Computed values

the reaction NiCp(NO)* + H* → Ni(NO)* + CpH* on Si-terminated NiSi2(111) precovered with 7.8 H per nm², 1.15 nm² cell by r2SCAN+rVV10//rev-vdW-DF2 (remark: the same calculation in rev-vdW-DF2 missed its lab check on clean surfaces' barriers; the surface itself rearranges; the layer rearranges into a higher form than its reference, and a lower one may exist; the clean surface was searched harder than the layer; DFT didn't follow the whole path; it binds differently on the clean surface) → transition-state destabilisation relative to the clean surface, both energies referenced to the gas (positive = less stable) 0.85 eV
hydroxylated α-Al2O3(0001) with a bridging OH density of 15.3 nm⁻², band of the Al-O stretch of OH bonded to two Al (mixed with the bend of OH bonded to two Al; the lower in wavenumber of 2 such; one mode per cell) at the reacting site after the step O-H* + Hf(MeCp)2Me(OMe) → O-Hf(MeCp)2(OMe)* + CH4, A_cell = 1.4 nm² by r2SCAN+rVV10 (remark: such values missed their lab check in r2SCAN+rVV10; the product may have lower forms; less sure, as it couples to atoms that were held) → harm. freq. 633 cm^-1
monoclinic HfO2 (P21/c), Mg on Hf's site next to Ti on Hf's site, charge 0, atom: Mg with 7 O at 2.03 to 2.40 Å, part of the defect by r²SCAN → net Bader charge on Mg in the ground state 1.71 e
amorphous In2O3, O atom (neighbours In at 2.01 Å (which has 5 O), In at 2.08 Å (5 O), In at 2.09 Å (5 O); 2.44 Å from the defect) at an O vacancy (charge +2; the missing O was bonded to 3 In; nearest metals In at 2.1 Å, In at 2.2 Å, In at 2.4 Å, In at 2.8 Å and In at 3.3 Å) by r2SCAN with a full core hole (remark: such values missed their lab check; a learned potential made the glass) → ΔE_onset (O K-edge XAS, relative to the same atom without the defect) 0.02 eV, centre-of-gravity shift of the O K-edge absorption spectrum with respect to the same atom in the defect-free cell -0.20 eV
bare MgO(100) facet, reaction TiCl4 → TiCl3* + Cl* (dissociative adsorption), lateral cell area of 1.41 nm² by r2SCAN+rVV10 (remark: the saddle covers only part of the step) → Bader net atomic charge on the reacting Mg atom, transition state 1.75 e, Bader net atomic charge on the reacting O atom, transition state -1.50 e, Bader net atomic charge on the reacting Ti atom, transition state 2.10 e, Bader net atomic charge on the reacting Cl atom, transition state -0.63 e
gaseous Cr(CO)4(CNMe), name: tetracarbonyl(methyl isocyanide)chromium by binary-encounter-Bethe (BEB) theory on Hartree-Fock orbitals with an ωB97M-V threshold (remark: not checked against measurements; its ionization threshold is unsure) → σ_ion (total, electron impact, 50 eV) 18.0 Å², σ_ion (total, electron impact, 70 eV) 20.1 Å², σ_ion (total, electron impact, 100 eV) 20.6 Å², σ_ion (total, electron impact, 200 eV) 17.7 Å², σ_ion (total, electron impact, 500 eV) 11.1 Å², σ_ion (total, electron impact, 1000 eV) 6.88 Å²
quartz (SiO2) (P3221), gallium-sodium pair (Ga_Si–Na_i), charge +1, spin 1/2, about C1 symmetry, nucleus: O with 2 Si at 1.60 to 1.63 Å, 2.54 Å from the atom with the most spin by HSE06 (remark: HSE06, which gave the structure, may spread the hole too far) → oxygen-17 hyperfine interaction tensor eigenvalue closest to zero -0.25 MHz, ¹⁷O principal hyperfine coupling constant (middle by magnitude) -0.42 MHz, principal component of A(¹⁷O) with the largest absolute value -37.3 MHz, core contribution to the ¹⁷O Fermi contact term 9.97 MHz
Pd2Al3 (P-3m1), free-standing 0.74 nm diameter [10-10] nanowire, 20 atoms per repeat, as Al12Pd8 by r²SCAN → fractional coordination loss 1 − ⟨Z⟩/Z_bulk of the ideal cut (neighbors within 3.08 Å) 32 %, share of atoms with fewer nearest neighbours than in the bulk (ideal cut) 90 %
the gas-phase ligand exchange IrH3F3 + AlH3 → IrH4F2 + AlH2F by transition-state theory with Eckart tunneling on ωB97M-V//ωB97X-D3(BJ) (remark: not checked against measurements; in ωB97M-V at 300 °C it's limited by collisions, so only an upper bound; a species has a lower, rearranged form; overstated, as the saddle lies below the reactants; the pair may be trapped as a complex; strong spin-orbit coupling is left out; a species is a high-lying quartet, not what would really form) → log10(k∞/cm³ molecule⁻¹ s⁻¹) at 100 °C -9.4, log10(k∞/cm³ molecule⁻¹ s⁻¹) at 200 °C -9.3, log10(k∞/cm³ molecule⁻¹ s⁻¹) at 300 °C -9.3, log10(k∞/cm³ molecule⁻¹ s⁻¹) at 400 °C -9.2
orthorhombic Hf0.5Zr0.5O2 between W(001) electrodes with 6.0 more O per nm², Zr atom (bonded to 7 O at 2.05 to 2.49 Å; 2.3 Å from the defect's centre; 3.0 Å into the orthorhombic Hf0.5Zr0.5O2 from the electrode's outer plane that the polarization points towards) at an O vacancy (2.1 Å into the orthorhombic Hf0.5Zr0.5O2 from the electrode's outer plane that the polarization points towards) in a stack by LAK ΔSCF on r2SCAN geometries (remark: atoms' shifts narrowly missed their lab check; one small model of the interface; the stack has a lower, rebuilt form; a final state screened by an electron from the metal, up to 1 eV under the poorly screened one; the oxide's binding energies are probably too high) → ΔBE (Zr 3d, Fermi-referenced solid minus vacuum-referenced ZrF4 gas) -9.45 eV
tetragonal P42/nmc Hf0.5Zr0.5O2 with Sc substituting 3.12% of the cation sites and H substituting 1.56% of the anion sites, fully relaxed, single Zr16Hf15ScO63H SQS by r2SCAN+rVV10 → ECN of O 3.3, average first-shell bond length of O 2.147 Å, ECN of H 2.6, average first-shell bond length of H 2.120 Å
monoclinic InGaZnO4 (P2/m), rhenium substituting for gallium, Ga and Zn ordered in rows, charge +2, spin 1, about Cs symmetry, nucleus: Ga with 4 O at 1.85 to 1.91 Å, 3.26 Å from the atom with the most spin by r2SCAN on HSE06 geometries → CQ(⁶⁹Ga) 11.1 MHz, atomic spin population (Voronoi partitioning) 0.010 electrons
In-Ga-Zn oxide (amorphous, 5:1:3 metal atomic ratio), O atom (bonded to 2 In and 2 Zn; 3.63 Å from the defect) at an O vacancy holding one H (charge -1; as H on metal; the missing O was bonded to 1 In, 1 Ga and 1 Zn; nearest metals Zn at 1.5 Å, In at 2.1 Å, Ga at 2.5 Å, Zn at 3.3 Å and Zn at 3.4 Å) by HSE06 on r2SCAN geometries (remark: such values missed their lab check; a learned potential made the glass; it may ionize in a larger cell; metals trap two of the electrons, and in HSE06 such forms are almost never as stable as charge +1) → ¹⁷O QCC (C_Q) 4.17 MHz
CuBr (110), reaction Cu* + Br* + HCl(g) → CuCl* + HBr(g) at a top Cu atom (originally bonded to 3 Br), A = 1.78 nm² per surface cell by HSE06-D3(BJ)//r2SCAN+rVV10 (remark: not checked against measurements; the whole slab distorted, so it may not be the real surface) → ΔE_rxn for the ligand-uptake step 0.30 eV
amorphous Ga-Zn oxide (Ga:Zn = 2:1), O atom (of a hydroxyl; neighbours Ga at 1.95 Å (which has 5 O), Zn at 2.10 Å (4 O), Zn at 2.10 Å (5 O); H at 1.000 Å; 1.0 Å from the defect) at interstitial H (charge +1; as a hydroxyl; nearest metals Ga at 2.4 Å, Zn at 2.5 Å, Zn at 2.5 Å, Ga at 2.7 Å and Ga at 2.8 Å) by r2SCAN with a full core hole (remark: such values missed their lab check; a learned potential made the glass) → ΔE_onset (O K-edge XAS, relative to the same atom without the defect) 2.11 eV, centre-of-gravity shift of the O K-edge absorption spectrum with respect to the same atom in the defect-free cell 0.83 eV
diamond cubic Si, platinum-sulfur pair (Pt_Si–S_Si), spin magnetic moments of 1 and 0 μB in charge states -1 and -2, respectively, metastable in charge state -1 by r²SCAN (remark: it has rearranged away from the named sites; one charge is never the lowest (negative U); such values missed their lab check) → effective phonon energy ħΩ in charge state -1, along the -1/-2 configuration coordinate 8 meV, energy released on relaxing charge state -2 from the equilibrium geometry of charge state -1 to its own 0.12 eV, Huang–Rhys S of the final charge state -2 after a vertical transition at the geometry of charge state -1 8.5, effective phonon energy ħΩ in charge state -2, along the -1/-2 configuration coordinate 14 meV, emission FWHM at 0 K for electron capture in charge state -1 0.10 eV